{"formula": "molybdenum", "sg": "Im-3m, no. 229", "case": "isolated 4.01 nm thick (110) slab, 18 atomic layers, 300 K, current along [1-1-1], by projection on atomic spheres", "xc": "r2SCAN", "share of the ballistic conductance (layer 1 from the top) [%]": 8.8, "share of the ballistic conductance (layer 2 from the top) [%]": 4.8, "share of the ballistic conductance (layer 3 from the top) [%]": 5.1, "share of the ballistic conductance (layer 4 from the top) [%]": 5.2, "share of the ballistic conductance (layer 5 from the top) [%]": 5.1, "share of the ballistic conductance (layer 6 from the top) [%]": 5.2}